Computed values

Crystal & Symmetry & System & Functional & Result \\
\hline
barium yttrium copper selenide (BaYCuSe₃) & No. 63 & Se 3d core-level photoemission, reference: 2H-NbSe2, in space group 194 & r²SCAN & binding energy from the valence band top 53.55 eV; binding energy shift 0.45 eV; initial state part of the shift -0.35 eV; screening part of the shift 0.80 eV \\
dehydroxylated pyrophyllite (Al₂Si₄O₁₁) & - & O 1s core-level photoemission, reference: IrO2, in space group 136 & r²SCAN & binding energy from the valence band top 530.58 eV; binding energy shift 0.58 eV; initial state part of the shift -2.74 eV; screening part of the shift 3.33 eV \\
β-TeO₂ & - & Te 3d core-level photoemission, reference: NiTe2, in space group 164 & r²SCAN & binding energy from the valence band top 575.06 eV; binding energy shift 2.44 eV; initial state part of the shift 0.55 eV; screening part of the shift 1.89 eV \\
ordered GeTe₀.₅Se₀.₅ & No. 166 & Se 3d5/2 core-level photoemission & HSE06 & binding energy from the valence band top 53.35 eV \\
strontium scandium aluminum sulfide (Sr₂ScAlS₅) & No. 36 & Al 2p core-level photoemission, reference: aluminium, in space group 225 & r²SCAN & binding energy from the valence band top 72.95 eV; binding energy shift 0.25 eV; initial state part of the shift -1.02 eV; screening part of the shift 1.28 eV \\
HfZrO4 & Cmmm & Zr 3d5/2 core level & HSE06 & binding energy from the valence band top 178.22 eV \\
wolframite-type NiMoO4 & P2/c & O 1s core level & HSE06 & binding energy from the valence band top 526.86 eV \\
barium niobium oxide (Ba₄Nb₂O₉) & No. 176 & O 1s core-level photoemission, reference: IrO2, in space group 136 & r²SCAN & binding energy from the valence band top 527.61 eV; binding energy shift -2.39 eV; initial state part of the shift -3.76 eV; screening part of the shift 1.37 eV \\